Calculated properties

gaseous CuFCl, name: chlorofluorocopper
functional: binary-encounter-Bethe (BEB) theory on G0W0 levels//ωB97X-D3(BJ)
remark: not checked against measurements
Maxwell-averaged electron ionisation rate coefficient ⟨σv⟩ at Te = 2 eV: 8.2e-17 m³/s
Maxwell-averaged electron ionisation rate coefficient ⟨σv⟩ at Te = 3 eV: 9e-16 m³/s
Maxwell-averaged electron ionisation rate coefficient ⟨σv⟩ at Te = 5 eV: 7.1e-15 m³/s
Maxwell-averaged electron ionisation rate coefficient ⟨σv⟩ at Te = 10 eV: 4.3e-14 m³/s

gaseous AsH(vinyl), name: hydrido(vinyl)arsenic
functional: binary-encounter-Bethe (BEB) theory on G0W0 levels//ωB97X-D3(BJ)
remark: not checked against measurements
Maxwell-averaged electron ionisation rate coefficient ⟨σv⟩ at Te = 2 eV: 4.8e-16 m³/s
Maxwell-averaged electron ionisation rate coefficient ⟨σv⟩ at Te = 3 eV: 3.2e-15 m³/s
Maxwell-averaged electron ionisation rate coefficient ⟨σv⟩ at Te = 5 eV: 1.8e-14 m³/s
Maxwell-averaged electron ionisation rate coefficient ⟨σv⟩ at Te = 10 eV: 8.1e-14 m³/s